Simulation summary

In experiments on PtGe2 (Pnnm), the band gap is 0 eV (metallic, no gap). HISS predicts that PtGe2 (Pnnm) has a calculated energy band gap of 0.00 eV.
Experiment gives unstrained CdTe (β, F-43m) a band gap of 1.44 eV (300 K). HSE06 hybrid DFT predicts that zinc-blende CdTe (F-43m) (+3% shear strain between [001] and [110]) has a calculated energy band gap of 1.42 eV.
DFT (PBEsol) gives Ti2NiPd5 (I4/mmm) a calculated energy band gap of 0.00 eV.
HSE06 hybrid DFT predicts that Li3TaTe4 (P-43m) has a calculated energy band gap of 2.50 eV.
HSE06 hybrid DFT predicts that Ge4S3Se (I4/mmm) has a calculated energy band gap of 0.00 eV.
DFT (PBEsol) gives PbCrF6 (R-3m) a calculated energy band gap of 0.00 eV.
HSE06 hybrid DFT gives RbIF (I4/mmm) a calculated energy band gap of 2.56 eV.
HSE06 hybrid DFT gives CaIn2Ge2 (P-3m1) a calculated energy band gap of 0.00 eV.
DD-r2SCANH predicts that HfSnO4 (P2/c) has a calculated energy band gap of 6.50 eV.
r2SCAN meta-GGA gives Mn5Al2 (C2/m) (under 6 GPa) a calculated energy band gap of 0.00 eV.
HSE06 hybrid DFT gives Nb2MoCN2 (Amm2) a calculated energy band gap of 0.00 eV.
vdW-DF-cx predicts that Pd3S (Cmcm) has a calculated energy band gap of 0.00 eV.
rSCAN gives Si2GeSn (P3m1) a calculated energy band gap of 0.00 eV.
HSE06 hybrid DFT predicts that MgSc2O4 (Imma) has a calculated energy band gap of 6.07 eV.
HSE06 hybrid DFT gives YMn2Al2C (P4/mmm) (remark: doubtful: the cell isn't fully relaxed) a calculated energy band gap of 0.00 eV.
HSE06 hybrid DFT predicts that YZr4O9 (P1) has a calculated energy band gap of 0.00 eV.
DD-r2SCANH gives Fr2Se3 (Cmc21) a calculated energy band gap of 2.42 eV.
DFT (PBEsol) gives Sr2SSe (R-3m) a calculated energy band gap of 2.08 eV.
mBJ gives InGa2AlAs4 (P-42m) a calculated energy band gap of 1.38 eV.
DFT-LDA gives Ti5Fe (P4/mmm) a calculated energy band gap of 0.00 eV.
r2SCAN50 gives GaAlAsSb (Pmm2) (under 1.5 GPa) a calculated energy band gap of 2.94 eV.
HSE06 hybrid DFT predicts that CeCoSiGe2 (I4mm) has a calculated energy band gap of 0.00 eV.
MS2 predicts that Zn2SnTe2Se2 (P2) (remark: doubtful: the gap is so narrow that the bands may be crossed or inverted) has a calculated energy band gap of 0.14 eV.
HSE06 hybrid DFT predicts that In3GaP2As2 (Amm2) (+2.25% shear strain between [100] and [010]) has a calculated energy band gap of 0.75 eV.